DFT results

Q: What does DFT-LDA give for rutile HfO2 (P42/mnm) (remark: doubtful: it includes the strain energy of another functional's geometry)?
A: The ΔE (vs. Pca21 phase) is 61.59 meV/atom.